Task: estimate the r2SCAN result for PtCuAgAu in No. 99.
Answer: stiffness coefficient c11 243 GPa, stiffness coefficient c12 111 GPa, stiffness coefficient c13 145 GPa, stiffness coefficient c33 182 GPa, stiffness coefficient c44 58.9 GPa and stiffness coefficient c66 36.2 GPa

Task: estimate the r²SCAN+U+rVV10 result for Fe2PdCl6 in No. 15.
Answer: shortest Fe–Cl bond length 2.31 Å and shortest Pd–Cl bond length 2.32 Å

Task: estimate the r2SCAN result for AgAuNb2S4 in No. 164.
Answer: wavelength of the reflectance dip 470 nm and reflectance R(λ_dip) 28 %

Q: What does r²SCAN+rVV10 give for Cs2ScBr5 in No. 107?
A: The energy offset between the first and second valence bands is 0.04 eV.

Task: estimate the r2SCAN result for Rb2GeF6 in No. 186.
Answer: mh* (ab plane) 28 m_0 and c-axis hole mass mh,c 30 m_0

Q: What does HSE06 give for Ba3HfIr2O9 in No. 194?
A: The calculated bandgap energy is 1.07 eV.

Task: estimate the r2SCAN result for Sr2InSn in No. 11.
Answer: Re(ε) at 633 nm 6.4 and imaginary dielectric function ε2(633 nm) 18

Task: estimate the r2SCAN result for ScZrAg2 in No. 99.
Answer: heat of formation -0.14 eV/atom